Simulation summary

## a-SiO₂ with 4.1 F atoms/nm², etch step (*O)SiF3 + CHF3(g) → *OCHF2 + SiF4(g) (CHF3 breaking the last Si-O back bond; once the site has reacted with 1 HF), at the Si that starts bonded to F at 1.56, F at 1.57, F at 1.57 and O at 1.61 Å, whose 1.61 Å bond breaks, 1.45 nm² cell
r²SCAN+rVV10 results
remark: not checked against measurements; one patch of a glass that a learned potential made; one site of one small amorphous model; the surface is metastable, as it has a lower form
initial-state adsorption energy Ead (negative for binding): -0.31 eV
reaction energy ΔEr (free reactants → free products): -0.02 eV
reaction energy from separated reactants to separated products at the most favorable site found: -0.16 eV
energy of the adsorbed products relative to the separated reactants: -0.30 eV
E_des of the gaseous product: 0.29 eV

## threefold-coordinated Si with two C and one N neighbours and an unpaired dangling bond, near the nitrided SiO2/4H-SiC(11-20) interface, 0.6 Å into the 4H-SiC from interface 2, total charge 0, reaction: Si• + H2O → Si-OH + H
RPBE results
remark: one path at one site in one model; the bonds that change differ from those named; an end point may not be fully relaxed; not checked against measurements
barrier height for the reverse reaction: 0.48 eV

## hydroxylated monoclinic HfO2(-111), with 2.3 terminal OH and 2.3 bridging OH per nm², Si atom (bonded to 3 Cl and Si) of intact adsorbed Si2Cl6, coverage 0.76 per nm²
r²SCAN ΔSCF on r²SCAN+rVV10 geometries results
remark: not checked against measurements; partly dissociated, with a bond stretched by over 18%; at best metastable, as a reacted form is lower
ΔEB(Si 2p3/2) relative to Si coordinated by 3 Cl and one Si in Si₂Cl₆ gas: -2.08 eV
initial-state contribution to the Si 2p3/2 core-level shift relative to Si bonded to 3 Cl and Si in gas-phase Si₂Cl₆: -1.10 eV
final-state contribution to the Si 2p3/2 core-level shift relative to Si bonded to 3 Cl and Si in gas-phase Si₂Cl₆: -0.98 eV

## gas-phase protolysis Pt(MeCp)(CH3)3 + CH3CH(CH3)OH → Pt(CH3CH(CH3)O)(MeCp)(CH3)2 + CH4
PW6B95-D3(BJ)//ωB97X-D3(BJ) results
remark: the same calculation in ωB97M-V missed its lab check on activation energies
enthalpy of the singlet transition state relative to the separated reactants at 298 K: 180.1 kJ/mol

## ion-pair production in the gas phase (e + CHFClBr → CHClBr⁺ + F⁻ + e)
PBE0-D3(BJ)//ωB97X-D3(BJ) results
remark: not checked against measurements
thermodynamic energy threshold E_thr at 0 K: 9.47 eV

## Br/Si(001)-(2×1), Br-covered everywhere but the reaction site, reaction B2H6(g) → BH3* + BH3(g) (dissociative adsorption) at the two atoms of one dimer (bare Si and bare Si), 2.36 nm² cell
HSE06-D3(BJ)//r²SCAN+rVV10 with a ωB97M-V cluster correction results
remark: not checked against measurements
pre-reaction adsorption energy, negative when bound: -0.49 eV
net reaction energy including product desorption, from separated reactants to separated products: -0.19 eV

## α-Al₂O₃, Pdᵢ migration, path: the lowest for long-range travel within one plane, charge 0
DFT-HSE06 results
remark: not checked against measurements
activation energy for migration: 1.56 eV
migration volume (positive if pressure raises the barrier): 4.6 Å^3
dE_m/dε for in-plane biaxial strain, (001) plane (ε > 0 in tension): 7 meV/%
minimum strain derivative of the migration barrier over orientations, uniaxial stress along [100] (tensile strain positive): -51 meV/%
maximum strain derivative of the migration barrier over orientations, uniaxial stress along [100] (tensile strain positive): 39 meV/%

## pseudomorphic Ni overlayer on Ta(110)
DFT-PBEsol results
remark: the same calculation in r2SCAN+rVV10 missed its lab check on wetting
formation energy per atom of monolayer 1 relative to the unstrained bulk metal (negative = wetting): -0.28 eV
formation energy per atom of monolayer 2 relative to the unstrained bulk metal: 0.75 eV
formation energy per atom of monolayer 3 relative to the unstrained bulk metal: 0.41 eV
difference in surface energy between the 1 ML-covered and clean substrate, film atoms referenced to the bulk metal: -0.60 J/m²
adsorption energy per atom of the first monolayer, free-atom reference (positive = exothermic): 5.74 eV
first-monolayer subsurface energy relative to the surface overlayer, per atom (negative if burial is favoured): 0.46 eV